When an In atom (bonded to 7 O; 3.94 Å from the defect) at an O vacancy (charge +2; the missing O was bonded to 4 In; nearest metals In at 2.3 Å, In at 2.3 Å, In at 2.5 Å, In at 2.7 Å and Ga at 3.8 Å) in amorphous indium gallium oxide with an atomic In:Ga ratio of 2:1 is calculated with r2SCAN (remark: not checked against measurements; a learned potential made the glass; without the cell's charged background, about 0.2 eV higher per unit of positive charge; with the core hole its sign may differ), the initial-state indium 1s core-electron binding energy minus its mean value in the film without defects is 0.24 eV and the defect-induced initial-state shift in the In 1s binding energy of the same atom is 0.03 eV.

We ran HSE06 on r2SCAN geometries on orthorhombic Pmc2₁ MgZnO2 with Si at 2.6×10²¹ cm⁻³ on 12.5% of Mg sites (ordered alloy, periodic dopants in charge state q = 0, undoped lattice parameters from r2SCAN, w/o SOC) (remark: not checked against measurements) and found that its dopant-induced VB edge shift (host-core reference) is -0.201 eV, its band-unfolding weight of the VBM state is 80 %, its Si-projected weight of the valence-band edge is 0.2 %, its CBM shift upon doping, with host-core alignment is -0.741 eV, its spectral weight retained by the conduction band edge is 94 % and its proportion of the CBM wavefunction residing on Si is 2.3 %.

When the aqueous cleavage of the B-N bond of B(NH2)(OH)-NHB(NH2)2 (a cluster model of boron nitride) by water (associative pathway in pure water, 3 extra explicit H2O) is calculated with LC-ωPBE-D3(BJ)/SMD//B3LYP-D4 (remark: this method missed its lab check), the Gibbs free energy of the fourth intermediate (adduct) relative to the separated reactants at 25 °C is 21.6 kJ/mol, the Gibbs energy change from the separated reactants to the fifth transition state (B–N bond rupture) at 25 °C is 41.1 kJ/mol and the Gibbs energy ΔG of the post-reactive complex relative to the reactants at infinite separation (25 °C) is -5.5 kJ/mol.

We ran CCSD(T)//ωB97X-D3(BJ) on the gas-phase conversion of IrCl3 to Ir(HCOO)Cl2 via protonolysis by HCOOH with release of HCl (remark: the same calculation in ωB97M-V missed its lab check on transition metals' reaction enthalpies; a large T1 diagnostic; strong spin-orbit coupling is left out) and found that its reaction enthalpy ΔH_r (298 K) is -25.8 kJ/mol.

When H2/θ-CuAl2(001) (Al termination, I precoverage 6.8 nm⁻²) (surface cell area 1.46 nm²) is calculated with rev-vdW-DF2, the q_Bader(ads) is -0.01 e, the adsorption-induced work function change is 0.00 eV and the largest harmonic frequency of the adsorbed species is 4278 cm-1.

When a short-circuited Mo(110)/Hf0.5Zr0.5O2(001)/Mo(110) capacitor with a polar Pca2_1 film (8 cation planes thick, ordered alloy, bcc Mo strained to fit the film, abrupt single-domain model, polarization counted from cubic fluorite, with Hf in place of all the outermost cations at its top interface, polarized toward the top interface, planes counted from the interface that the polarization points away from) is calculated with r2SCAN+rVV10 (remark: not checked against measurements), the electronic density of states D(E_F) in cation layer 1 is 0.084 per eV per cation, the electronic density of states D(E_F) in cation layer 2 is 0.0052 per eV per cation, the electronic density of states D(E_F) in cation layer 3 is 0.00028 per eV per cation, the electronic density of states D(E_F) in cation layer 4 is 2.3e-05 per eV per cation, the electronic density of states D(E_F) in cation layer 5 is 4.4e-05 per eV per cation and the electronic density of states D(E_F) in cation layer 6 is 0.00067 per eV per cation.

When a Sc substitutional on Ce in fluorite cerium dioxide (M_tot = 1 μ_B at q = 0, M_tot = 0 μ_B at q = -1) is calculated with HSE06 + one-dimensional multiphonon theory (remark: from an extrapolated curve; near or past the s-wave limit, so it only shows fast capture; such values missed their lab check badly, and real capture can be far faster), the σ_p(T = 300 K) for direct multiphonon capture of a hole at a defect of charge -1 is 4.8e-14 cm², the σ_p(T = 150 K) for direct multiphonon capture of a hole at a defect of charge -1 is 9e-14 cm², the σ_p(T = 450 K) for direct multiphonon capture of a hole at a defect of charge -1 is 3.2e-14 cm², the hole trapping coefficient at room temperature via direct multiphonon emission, trap charge state -1 prior to capture is 4.8e-07 cm³/s and the E_a of the hole-capture cross-section σ_p(T) around 300 K (initial charge state q = -1) is -0.02 eV.

We ran r2SCAN on an O atom (bonded to 2 In and 2 Zn; 3.32 Å from the defect) at interstitial H (charge +1; as a hydroxyl; nearest metals Zn at 2.5 Å, In at 2.7 Å, Zn at 2.7 Å, In at 2.8 Å and In at 3.5 Å) in amorphous In-Ga-Zn oxide (In:Ga:Zn = 2:1:2) (remark: such values missed their lab check; a learned potential made the glass; includes a lasting rearrangement of the glass) and found that its ¹⁷O quadrupolar coupling constant C_Q is 1.20 MHz and its EFG asymmetry parameter η is 0.83.

We ran transition-state theory on r2SCAN+rVV10 on the reaction InMe3 → InMe2* + Me* (dissociative adsorption) on TiN(100) clean surface (1.16 nm² surface cell) (remark: this method missed its lab check on barriers; a structure isn't fully relaxed) and found that its log10 of the surface reaction rate constant in s⁻¹, starting from the adsorbed state, at 100 °C is 4.4, its log10 of the surface reaction rate constant in s⁻¹, starting from the adsorbed state, at 200 °C is 6.1, its log10 of the surface reaction rate constant in s⁻¹, starting from the adsorbed state, at 300 °C is 7.3 and its log10 of the surface reaction rate constant in s⁻¹, starting from the adsorbed state, at 400 °C is 8.1.

When the gas-phase conversion of ReF6 to Re(CH3O)F5 via protonolysis by CH3OH with release of HF is calculated with transition-state theory with Eckart tunneling on ωB97M-V//ωB97X-D3(BJ) (remark: this method missed its lab check on rates; strong spin-orbit coupling is left out), the base-10 logarithm of the limiting high-pressure rate constant k_∞ in cm³ molecule⁻¹ s⁻¹ at 100 °C is -19.7, the base-10 logarithm of the limiting high-pressure rate constant k_∞ in cm³ molecule⁻¹ s⁻¹ at 200 °C is -18.6, the base-10 logarithm of the limiting high-pressure rate constant k_∞ in cm³ molecule⁻¹ s⁻¹ at 300 °C is -17.8 and the base-10 logarithm of the limiting high-pressure rate constant k_∞ in cm³ molecule⁻¹ s⁻¹ at 400 °C is -17.3.

When Rh on Ga's site in wurtzite GaN (P63mc) (charge -1, spin 3/2, about C3v symmetry, nucleus: N with 3 Ga at 1.90 Å and 1 Rh at 2.13 Å, 2.13 Å from the atom with the most spin, mean of 4 alike) is calculated with HSE06, the p-orbital spin population in the atom's PAW sphere is 0.092 electrons.

We ran HSE06 on the Ti-Lu pair (Ti_Hf–Lu_Hf) in baddeleyite-type hafnia (most stable geometry for each charge state) (remark: not checked against measurements) and found that its relaxation volume at charge +1, Fermi level at the top of the valence band is 0.5 Å³ and its relaxation volume for q = +1, E_F at the CBM is 0.5 Å³.